Computed values

Mg3Zn2O5 (space group C2/m) by GGA-PBEsol → isotropic shear modulus μ (Hill approximation) 96.45 GPa, Young's modulus E in the Hill approximation 242.9 GPa, ν (Hill average) 0.259, polycrystalline longitudinal sound velocity 7.734 km/s, transverse acoustic velocity vT in polycrystalline form 4.409 km/s
TaVN2 (space group Imm2) by MACE-MPA-0 (machine-learned potential) → isotropic shear modulus μ (Hill approximation) 122.8 GPa, Young's modulus E in the Hill approximation 326.0 GPa, ν (Hill average) 0.328, polycrystalline longitudinal sound velocity 6.652 km/s, transverse acoustic velocity vT in polycrystalline form 3.368 km/s, Debye temperature from elastic constants 522.3 K
HfMoN2 (space group P-6m2) by PET-OMAD-S (machine-learned potential) → isotropic shear modulus μ (Hill approximation) 125.2 GPa, Young's modulus E in the Hill approximation 327.5 GPa, stiffness matrix element C11 439.1 GPa, stiffness matrix element C12 194.9 GPa, stiffness matrix element C13 209.4 GPa, stiffness matrix element C33 459.1 GPa
Ni2Cu5 (space group C2/m) by EAM (force field) → isotropic shear modulus μ (Hill approximation) 58.18 GPa, Young's modulus E in the Hill approximation 154.7 GPa, ν (Hill average) 0.330, polycrystalline longitudinal sound velocity 5.089 km/s, transverse acoustic velocity vT in polycrystalline form 2.566 km/s, Debye temperature from elastic constants 377.5 K
In2AlAs2Sb (space group Imm2) by GGA-PBEsol (remark: doubtful) → isotropic shear modulus μ (Hill approximation) 26.80 GPa, Young's modulus E in the Hill approximation 68.89 GPa, ν (Hill average) 0.285, Vickers hardness (empirical model) 4.046 GPa, polycrystalline longitudinal sound velocity 4.166 km/s, transverse acoustic velocity vT in polycrystalline form 2.283 km/s
InGaAlP3 (space group P3m1) by PET-MAD-S 1.6 (machine-learned potential) → isotropic shear modulus μ (Hill approximation) 40.91 GPa, Young's modulus E in the Hill approximation 103.5 GPa, stiffness matrix element C11 134.0 GPa, stiffness matrix element C12 45.86 GPa, stiffness matrix element C13 37.34 GPa, stiffness matrix element C33 153.6 GPa
Ba2ZnTeO6 (space group Fm-3m) by GGA-PBEsol → isotropic shear modulus μ (Hill approximation) 62.05 GPa, Young's modulus E in the Hill approximation 160.9 GPa, stiffness matrix element C11 179.4 GPa, stiffness matrix element C12 108.4 GPa, stiffness matrix element C44 90.13 GPa, ν (Hill average) 0.297
Zr3CN (space group R-3) by PET-OMat-S (machine-learned potential) → isotropic shear modulus μ (Hill approximation) 94.77 GPa, Young's modulus E in the Hill approximation 241.2 GPa, stiffness matrix element C11 297.1 GPa, stiffness matrix element C12 117.3 GPa, stiffness matrix element C13 109.2 GPa, stiffness matrix element C33 324.2 GPa
Zr2GeSi3N8 (space group R3m) by PET-MAD-S 1.6 (machine-learned potential) → isotropic shear modulus μ (Hill approximation) 93.95 GPa, Young's modulus E in the Hill approximation 246.8 GPa, stiffness matrix element C11 365.1 GPa, stiffness matrix element C12 190.2 GPa, stiffness matrix element C13 137.3 GPa, stiffness matrix element C33 334.9 GPa
CdZnGeO4 (space group Pmma) by MACE-MPA-0+D3(BJ) (machine-learned potential) → isotropic shear modulus μ (Hill approximation) 54.82 GPa, Young's modulus E in the Hill approximation 146.3 GPa, ν (Hill average) 0.335, polycrystalline longitudinal sound velocity 5.955 km/s, transverse acoustic velocity vT in polycrystalline form 2.968 km/s, Debye temperature from elastic constants 433.2 K
Hf2TiVO8 (space group P-1) by SevenNet-l3i5 (machine-learned potential) → isotropic shear modulus μ (Hill approximation) 90.17 GPa, Young's modulus E in the Hill approximation 237.4 GPa, max. Γ phonon freq. (computed cell) 765.7 cm-1, mixing energy relative to Ti3VO8 and Hf3VO8 in the C2/m structure 4.412 meV/atom, ν (Hill average) 0.316, polycrystalline longitudinal sound velocity 6.937 km/s
CoAl6 (space group Immm) by MEAM (force field) → isotropic shear modulus μ (Hill approximation) 39.82 GPa, Young's modulus E in the Hill approximation 105.3 GPa, ν (Hill average) 0.322, polycrystalline longitudinal sound velocity 6.609 km/s, transverse acoustic velocity vT in polycrystalline form 3.385 km/s, Debye temperature from elastic constants 457.0 K
Ti2Si3C5 (space group P3m1) by SevenNet-0 (machine-learned potential) → isotropic shear modulus μ (Hill approximation) 51.94 GPa, Young's modulus E in the Hill approximation 144.0 GPa, stiffness matrix element C11 317.8 GPa, stiffness matrix element C12 155.0 GPa, stiffness matrix element C13 143.9 GPa, stiffness matrix element C33 377.9 GPa
Ta2WMo2 (space group C2/m) by EAM (force field) → isotropic shear modulus μ (Hill approximation) 103.7 GPa, Young's modulus E in the Hill approximation 272.7 GPa
HfTiGeSi3 (space group C2) by PET-OMat-S (machine-learned potential) → isotropic shear modulus μ (Hill approximation) 88.54 GPa, Young's modulus E in the Hill approximation 215.9 GPa, ν (Hill average) 0.219, polycrystalline longitudinal sound velocity 6.045 km/s, transverse acoustic velocity vT in polycrystalline form 3.625 km/s, Debye temperature from elastic constants 476.4 K
MnFe2Ni3 (space group P2/m) by PET-OMat-S (machine-learned potential) → isotropic shear modulus μ (Hill approximation) 67.05 GPa, Young's modulus E in the Hill approximation 169.4 GPa, ν (Hill average) 0.263, polycrystalline longitudinal sound velocity 5.008 km/s, transverse acoustic velocity vT in polycrystalline form 2.840 km/s, Debye temperature from elastic constants 417.6 K
BaSeS (space group Cc) by PET-MAD-S 1.6 (machine-learned potential) → isotropic shear modulus μ (Hill approximation) 12.33 GPa, Young's modulus E in the Hill approximation 32.97 GPa, max. Γ phonon freq. (computed cell) 363.2 cm-1, mixing energy relative to BaS2 and BaSe2 in the C2/c structure 21.33 meV/atom, ν (Hill average) 0.337, polycrystalline longitudinal sound velocity 3.401 km/s
SnGeS2Se2 (space group C2/m) by PET-MAD-S 1.6+D3(BJ) (machine-learned potential) → isotropic shear modulus μ (Hill approximation) 20.27 GPa, Young's modulus E in the Hill approximation 51.70 GPa, ν (Hill average) 0.275
ScGaP2O8 (space group P-4) by GGA-PBEsol → isotropic shear modulus μ (Hill approximation) 12.34 GPa, Young's modulus E in the Hill approximation 29.66 GPa, max. Γ phonon freq. (computed cell) 1152 cm-1, ν (Hill average) 0.202, polycrystalline longitudinal sound velocity 3.672 km/s, transverse acoustic velocity vT in polycrystalline form 2.244 km/s
PbCdSe2 (space group R-3m) by PET-OMAD-S (machine-learned potential) → isotropic shear modulus μ (Hill approximation) 24.06 GPa, Young's modulus E in the Hill approximation 63.29 GPa, stiffness matrix element C11 85.15 GPa, stiffness matrix element C12 41.02 GPa, stiffness matrix element C13 43.28 GPa, stiffness matrix element C33 88.77 GPa
Ti5VO10 (space group Amm2) by SevenNet-l3i5 (machine-learned potential) → isotropic shear modulus μ (Hill approximation) 47.38 GPa, Young's modulus E in the Hill approximation 128.6 GPa
Ga2Al4PAs5 (space group P3m1) by PET-OMat-S (machine-learned potential) → isotropic shear modulus μ (Hill approximation) 40.82 GPa, Young's modulus E in the Hill approximation 101.7 GPa, stiffness matrix element C11 128.3 GPa, stiffness matrix element C12 39.90 GPa, stiffness matrix element C13 31.46 GPa, stiffness matrix element C33 136.7 GPa
Na3AgI4 (space group P-43m) by PET-OMat-S (machine-learned potential) → isotropic shear modulus μ (Hill approximation) 2.14 GPa, Young's modulus E in the Hill approximation 6.10 GPa, max. Γ phonon freq. (computed cell) 151.9 cm-1, mixing energy relative to AgI and NaI in the F-43m structure 3.644 meV/atom
Zn4TiSiO8 (space group F-43m) by rigid-ion Morse (force field) → isotropic shear modulus μ (Hill approximation) 84.66 GPa, Young's modulus E in the Hill approximation 218.8 GPa, stiffness matrix element C11 252.8 GPa, stiffness matrix element C12 136.8 GPa, stiffness matrix element C44 109.1 GPa, max. Γ phonon freq. (computed cell) 880.9 cm-1